Calculated properties

rhombohedral ordered ScGe0.5Sn0.5O3 [R3]
functional: PBEsol
E_f: -2.4 eV atom⁻¹

CuAg [P4/nmm]
functional: r2SCAN
E_f: 0.1 eV atom⁻¹

tetragonal La2GaNiB2N2 [P-4m2]
functional: PBEsol
E_f: -1.0 eV atom⁻¹

YClIBr [C2]
functional: rVV10
E_f: -2.2 eV atom⁻¹

monoclinic CrFeB8 [P2/m]
functional: SOGGA
E_f: -0.3 eV atom⁻¹

orthorhombic YTeF [Cmcm]
functional: LDA
remark: doubtful: it includes the strain energy of another functional's geometry
E_f: -2.7 eV atom⁻¹

tetragonal ordered KNaS0.5Se0.5 [P4mm]
functional: MS2
E_f: -1.2 eV atom⁻¹

orthorhombic CoNiFe [Imm2]
functional: MACE-MPA-0 (machine-learned potential)
E_f: 0.0 eV atom⁻¹

orthorhombic Fe4PtNi [Cmmm]
functional: HSE06
E_f: -0.3 eV atom⁻¹

monoclinic Ca4CuAu3Ga2 [Cm]
functional: PBEsol
E_f: -0.6 eV atom⁻¹

tetragonal KBaSb [P4/nmm]
functional: r2SCAN
E_f: -0.9 eV atom⁻¹

YTeI [Pmmn]
functional: r2SCAN+D3(BJ)
E_f: -1.8 eV atom⁻¹

triclinic ordered Sr2Mg0.5Zn0.5AlIn2 [P1]
functional: PBEsol+D3(BJ)
remark: doubtful: it includes the strain energy of another functional's geometry
E_f: -0.4 eV atom⁻¹

orthorhombic TaNbRu3 [Cmcm]
functional: PET-MAD-S 1.6 (machine-learned potential)
E_f: -0.3 eV atom⁻¹

tetragonal Sr3BeN2O [P4/mmm]
functional: r2SCAN
E_f: -1.5 eV atom⁻¹

RuIr3 [Cmmm]
functional: PET-MAD-S 1.6 (machine-learned potential)
E_f: 0.0 eV atom⁻¹